First-principles data

## *Rh(C2H4) → *Rh + *C2H4 on Rh(100)
RPBE//rev-vdW-DF2 results
remark: an earlier saddle may be higher
forward activation barrier from the adsorbed reactant: 0.65 eV

## solid Pd(C7H5O2)2 (C7H5O2 has SMILES O=c1cccccc1[O-]), P21/c phase, molecular solid, 4 formula units in each primitive cell
rev-vdW-DF2 results
ρ_calc: 1.948 g/cm^3
cell edge length parallel to the unique axis: 10.851 Å
lowest optical phonon frequency ω_opt(Γ): 27 cm⁻¹

## alpha-Al2O3 (#167), osmium-for-aluminum substitution (Os_Al), charge +2, spin 3/2, about C3 symmetry, nucleus: Al with 6 O at 1.82 to 2.03 Å, 3.6 Å from the atom with the most spin, mean of 3 alike
HSE06 results
²⁷Al nuclear quadrupole coupling constant (NQCC): 3.85 MHz
EFG asymmetry parameter η: 0.07
integrated spin magnetization in the atom's Voronoi volume: 0.005 electrons
spin-up minus spin-down s occupation in the atom's PAW sphere: 0.001 electrons
p-orbital spin population in the atom's PAW sphere: 0.002 electrons
d-orbital spin population in the atom's PAW sphere: 0.001 electrons

## cubic Sc2O3 (#206), fluorine-for-oxygen substitution (F_O), overall spin moment 0 μB when the defect charge is +1, 1 μB when it is 0
HSE06 results
remark: such energies were too low in their lab check
vertical absorption energy for exciting an electron from the defect at charge 0 to the conduction band: 1.76 eV
vertical luminescence energy for valence-band hole capture, initial defect charge 0: 3.95 eV

## 4H-SiC (P63mc), F on C's site next to Mg on Si's site, in its lowest form at each charge
DD-r2SCAN results
remark: not checked against measurements
Ω_rel for q = -1 with EF at the valence-band maximum: 10.4 Å³
relaxation volume in charge state -1 with the Fermi level at the conduction band minimum: 9.9 Å³
slope of defect formation energy vs. (001) biaxial tensile strain, charge state -1, Fermi level at VBM: -71 meV/%
strain derivative of the defect formation energy for uniaxial stress along [100] (tensile strain positive), charge state -1, EF at the VBM, minimum over defect orientations: -66 meV/%
max ∂E_form/∂ε for [100] uniaxial stress, tension positive, maximum taken over orientations, charge state q = -1, εF = VBM: 46 meV/%

## tetragonal TiSrO3 (#140), manganese-for-titanium substitution (Mn_Ti), overall spin moment 3 μB when the defect charge is 0, 4 μB when it is -1
r2SCAN results
remark: depends on the cell's size; may include a distortion of the host itself; such values missed their lab check
Franck–Condon shift dFC in charge state 0, from the geometry of charge state -1: 1.13 eV
Huang–Rhys factor on the q = 0 potential energy surface, starting from the q = -1 structure: 37
effective harmonic phonon energy of the q = 0 potential energy curve in the 0/-1 configuration coordinate diagram: 24 meV
effective harmonic phonon energy of the q = -1 potential energy curve in the 0/-1 configuration coordinate diagram: 26 meV
emission linewidth at 0 K for hole capture by the -1 charge state: 0.51 eV

## amorphous Al2O3/amorphous In3GaZn2O8 heterostructure, O atom (bonded to 2 Ga at 1.89 Å and 1 In at 2.15 Å; 4.5 Å from the defect's centre; 1.1 Å into the amorphous In3GaZn2O8 from the interface) at an O vacancy (charge +2; 1.1 Å into the amorphous In3GaZn2O8 from the interface) in a stack
HSE06 results
remark: one small model of the interface; includes a wider rearrangement of the stack
IAO atomic charge of oxygen in the electronic ground state: -0.78 e

## zinc blende GaAs, interstitial nitrogen (N_i), charge -1, Cs symmetry, local vibrational mode: the highest of 3
RPBE at r2SCAN's lattice results
vibrational wavenumber in the harmonic approximation using a cell with 64 sites and a single k point: 768 cm⁻¹

## gas-phase reaction of RhCl3 with Cl2 giving the oxidative-addition product RhCl5
transition-state theory with Eckart tunneling on ωB97M-V//ωB97X-D3(BJ) results
remark: this method missed its lab check on rates; a ground state's spin is unsure; part of the path wasn't followed, so the barrier may be higher; needs a change of spin, so may be far slower; another path, which needs no crossing of spins, may set the rate; may be far slower at low pressure
common logarithm of the limiting high-pressure second-order rate constant in cm³/(molecule·s) at 100 °C via the triplet pathway: -20.2
common logarithm of the limiting high-pressure second-order rate constant in cm³/(molecule·s) at 200 °C via the triplet pathway: -18.7
common logarithm of the limiting high-pressure second-order rate constant in cm³/(molecule·s) at 300 °C via the triplet pathway: -17.7
common logarithm of the limiting high-pressure second-order rate constant in cm³/(molecule·s) at 400 °C via the triplet pathway: -17.0

## Si(100)-(2×1), with one NH2 and one H on each dimer, and every NH2 on the same side of the row, Si atom (bonded to 4 F, and to N of the surface) of intact adsorbed SiF4, coverage 0.85 per nm²
r2SCAN ΔSCF on r2SCAN+rVV10 geometries results
remark: not checked against measurements
shift in Si 2p3/2 core ionisation energy relative to silicon attached to 4 F in SiF4 gas: -3.61 eV
initial-state part of BE(Si 2p3/2) − BE(2p3/2 of Si bonded to 4 F in SiF4 gas): -1.39 eV
core-hole screening part of the Si 2p3/2 CLS relative to Si coordinated to 4 F in an isolated SiF4 molecule: -2.22 eV

## bond scission in adsorbed SiBr2I2 yielding SiBr2I* + I* on the Si/Ti-terminated (131) plane of the C54 polymorph of TiSi2 (Miller indices for a < b < c)
harmonic transition-state theory on optB88-vdW//rev-vdW-DF2 results
remark: the same calculation in rev-vdW-DF2 missed its lab check on barriers; it probably has a faster way to split; a reactant or product has no intact minimum; further bonds break past the saddle
300 °C reverse rate constant per site at unit coverages, log10(k/s⁻¹): 0.4

## β-Si3N4(10-10) with a mixed termination of 4.5 NH2 nm⁻² and 4.5 NH nm⁻², etch step (*N)2SiF2 + HF(g) → (*N)SiF3 + *NH (HF breaking the Si-N back bond; once the site has reacted with 1 HF), supercell cross-section 1.32 nm²
transition-state theory on HSE06-D3(BJ)//r2SCAN+rVV10 with a ωB97M-V cluster correction results
remark: r2SCAN+rVV10 missed its lab check on barriers
log10(r/s⁻¹) for barrier crossing per vacant site from the gas at 1 Torr and 250 °C: -8.5
log10(r/s⁻¹) for barrier crossing per vacant site from the gas at 1 Torr and 600 °C: -4.1
log10(k/s⁻¹) for barrier crossing from the adsorbed state at 25 °C: -20.0
log10(k/s⁻¹) for barrier crossing from the adsorbed state at 250 °C: -6.2
log10(k/s⁻¹) for barrier crossing from the adsorbed state at 600 °C: 1.1

## OH-terminated α-cristobalite SiO2(101) with 4.9 single Si-OH groups per nm², band of the Si-O stretch of OH bonded to Hf and Si (one mode per cell) at the reacting site after the step Hf-O-H* + Ti(OMe)4 → Hf-O-Ti(OMe)3* + MeOH (earlier: HfCl4 binds at O-H and loses Cl as HCl, then H2O replaces the grafted group's Cl with OH, releasing HCl (three times)), supercell cross-section 1.6 nm²
rev-vdW-DF2 results
remark: such values missed their lab check in r2SCAN+rVV10; the product may have lower forms
ω_harm: 819 cm⁻¹

## Nb (#229), boron interstitial at a screw dislocation with Burgers vector b = 1/2⟨111⟩, b = 1/2⟨111⟩, ξ ∥ ⟨111⟩, defect repeated periodically every 8.5 Å along the line
RPBE on PBEsol geometries results
remark: the same calculation in r2SCAN missed its lab check in other metals
Eb to the dislocation, positive if attractive: 0.51 eV

## MoC (#187), tin diffusion by exchange with a vacancy, substitutional on the Mo site, paired with a Mo vacancy, chemical potentials limited by the elemental phases or spontaneous vacancy formation, competing compounds neglected
RPBE on r2SCAN geometries results
remark: the same calculation in r2SCAN missed its lab check; diffusion in real samples may be far faster
activation energy for diffusion including vacancy formation in the molybdenum-rich limit: 8.14 eV
activation energy for diffusion including vacancy formation in the carbon-rich limit: 7.78 eV

## a 3-atom Sn cluster on bare TaC(100), lowest form found, unreacted with the surface
PBEsol results
remark: the same calculation in r2SCAN+rVV10 missed its lab check
per-atom dissociation energy of the supported cluster into isolated adatoms: 0.08 eV
single-atom removal energy, referenced to an isolated adatom on the surface: 0.08 eV

## perovskite CaTiO3 with 1 Bi_Ca and 1 Na_Ca substitutions in 8 formula units, lowest-energy config. found, stress = 0, SG Pm, pseudocubic a ≤ b ≤ c, single domain, 0 K, const. strain
r2SCAN+rVV10 with PBEsol's Born charges and ε∞ results
remark: this method missed its lab check; the perovskite cell's tilts and polarity may come from its cation order; the cell is polar, so this may be a frozen ferroelectric's response; r2SCAN+rVV10 overestimates undoped CaTiO3's permittivity
lowest eigenvalue of ε(0): 116
intermediate principal static dielectric constant: 305
static relative permittivity εr (maximum principal value): 330

## AsH3 adsorbate on a clean wurtzite ZnO(10-10) slab, adsorbed without dissociation, 0.75/nm²
r2SCAN+rVV10 results
q_ads (Bader, net): 0.18 e
E_vac(after adsorption) − E_vac(before adsorption): -0.56 eV

## H2O(a) → OH(a) + H(a) on the Ir(211) surface with a preadsorbed oxygen density of 9.1 atoms/nm², cell cross-section 1.09 nm^2
harmonic transition-state theory on rev-vdW-DF2 results
remark: this method missed its lab check on clean surfaces' barriers; the layer rearranges into a lower form than its reference; the layer rearranges into a higher form than its reference, and a lower one may exist; the layer has a lower arrangement that the search missed; the search may have missed a lower arrangement of the layer
300 °C reverse rate constant per site at unit coverages, log10(k/s⁻¹): 8.5

## CH3 adsorbed on Al-terminated Al3Ta(110) precovered with 7.2 Br per nm², 1.4 nm² cell
r2SCAN+rVV10//rev-vdW-DF2 results
remark: the same calculation in rev-vdW-DF2 missed its lab check on clean surfaces; the surface itself rearranges; the layer rearranges into a lower form than its reference; may include a further rebuilding of the surface
adsorption energy E_ads (negative = bound): -1.63 eV
shift in adsorption energy vs. the clean surface (positive if weaker): 0.31 eV

## Si on Ge's site in free-standing monolayer GeS (puckered)
HSE06 results
remark: the defect holds the carrier little better than the perfect sheet does; one charge is never the lowest in HSE06 (negative U); such values missed their lab check
(0/-1) charge transition level above the VBM: 2.56 eV
(0/-1) charge transition level below the CBM: -0.10 eV
ε(0/-1) vs. vacuum: -3.04 eV

## aqueous [Mo(HPO4)(H2O)5]⁺, octahedral, quartet, ligand bound by 1 phosphoryl O, protonated at phosphoryl O; ligand, in any protonation state: phosphate
B3LYP-D4/C-PCM with 12 explicit outer waters results
mean Mo–O_phosphoryl distance: 2.082 Å
mean molybdenum–oxygen distance for inner-sphere water ligands: 2.149 Å
number of H-bonds donated to outer-shell waters: 8
number of hydrogen bonds accepted from outer-sphere water molecules: 5

## ZnTe (F-43m), Co on Zn's site, in its lowest form at each charge
r2SCAN results
remark: not checked against measurements
lowest of the three principal elastic dipole components, charge -1, Fermi level pinned to the VBM (positive = lattice dilation): -3.0 eV
second-largest principal value of the elastic dipole tensor Pij at q = -1 with the Fermi level at the valence band edge (positive sign for expansion): -3.0 eV
P1 in the -1 charge state for EF = Ev (elastic dipole principal values ordered P1 ≥ P2 ≥ P3, positive for dilatation of the crystal): -1.2 eV

## a-Ga-Zn-O (cation ratio Ga:Zn = 1:2), Zn atom (bonded to 4 O; 2.38 Å from the defect) at interstitial H (charge +1; as a hydroxyl; nearest metals Zn at 2.4 Å, Zn at 2.5 Å, Zn at 2.6 Å, Zn at 3.2 Å and Zn at 3.2 Å)
r2SCAN results
remark: not checked against measurements; a learned potential made the glass; without the cell's charged background, about 0.2 eV higher per unit of positive charge; with the core hole its sign may differ
Zn 1s binding energy shift in the initial-state approximation, relative to the Zn mean in the pristine film: -0.38 eV
change in the atom's initial-state Zn 1s binding energy on introducing the defect: 0.05 eV